[r²SCAN] Co3Te8 (R-3): worst-axis ρ0λ = 92.0 ×10⁻¹⁶ Ω m², transport spin polarization = 89 %
[r²SCAN] TiRh2Al8 (Immm): worst-axis ρ0λ = 45.0 ×10⁻¹⁶ Ω m²
[r²SCAN] Pd5InAl2 (I4/mmm): worst-axis ρ0λ = 12.5 ×10⁻¹⁶ Ω m²
[r²SCAN] Sc3Au2 (P4/mbm): worst-axis ρ0λ = 29.1 ×10⁻¹⁶ Ω m²
[r²SCAN] AgGaAl5 (P4/mmm): worst-axis ρ0λ = 9.71 ×10⁻¹⁶ Ω m²
[r²SCAN] Y2Ni2In (Cmmm): worst-axis ρ0λ = 32.8 ×10⁻¹⁶ Ω m²
[r²SCAN] BaCePt2As2 (P-3m1): worst-axis ρ0λ = 296 ×10⁻¹⁶ Ω m², transport spin polarization = -32 %
[r²SCAN] YMnCoP2 (I-4m2): worst-axis ρ0λ = 20.5 ×10⁻¹⁶ Ω m²
[r²SCAN] IrGa3 (Imm2): worst-axis ρ0λ = 84.7 ×10⁻¹⁶ Ω m²
[r²SCAN] Sc12HfAl3 (P4/mmm): worst-axis ρ0λ = 53.9 ×10⁻¹⁶ Ω m², transport spin polarization = 4 %
[r²SCAN] NaAu4Ga2 (P2_1/c): worst-axis ρ0λ = 32.7 ×10⁻¹⁶ Ω m²
[r²SCAN] Sr3Pd2Ga4 (C2/m): worst-axis ρ0λ = 27.4 ×10⁻¹⁶ Ω m²
[r²SCAN] Ca4Ir (I4_1/amd): worst-axis ρ0λ = 34.7 ×10⁻¹⁶ Ω m²
[r²SCAN] Sr2Zn4SnSi3 (P-4m2): worst-axis ρ0λ = 201 ×10⁻¹⁶ Ω m²
[r²SCAN] Hf4InAsN2 (P-6m2): worst-axis ρ0λ = 27.2 ×10⁻¹⁶ Ω m²
[r²SCAN] La3NiGa10 (Pmmm): worst-axis ρ0λ = 70.7 ×10⁻¹⁶ Ω m²